Computed values

compound; system; method; remark; result
gas-phase dissociative ionization e⁻ + YEt2(NH2) → YEt(NH2) + C2H5⁺ + 2 e⁻; -; r2SCAN-D4//ωB97X-D3(BJ); not checked against measurements; 0 K thermochemical limit for the reaction 10.83 eV
anatase TiO₂(001) covered with terminal (on-top) OH at 4.7 per nm²; "band of the torsion of OH bonded to Ti (the lower in wavenumber of 2 such; 2 modes per cell), cell area 1.3 nm²"; rev-vdW-DF2; "such values missed their lab check in r2SCAN+rVV10; the real surface's full reconstruction is left out"; mean harmonic wavenumber weighted by IR intensity 545 1/cm
amorphous GaZnO_x (Ga/Zn = 5/1); O atom (bonded to 3 Ga at 1.86 to 2.02 Å), undefected host, quenched structure no. 7; r2SCAN with semicore states; "such values missed their lab check; a learned potential made the glass"; C_Q(¹⁷O) 6.28 MHz
clean monoclinic HfO₂(1̄11) surface; "C atom (bonded to 3 H and C; one of 2 alike) of intact adsorbed AlMe2(OiPr), adsorbate coverage of 0.76 per nm²"; r2SCAN ΔSCF on r2SCAN+rVV10 geometries; its lab check passed, but had no case like this; C 1s core ionization energy (relative to the vacuum level of the surface with no adsorbate, calibrated using one experimental peak) 289.92 eV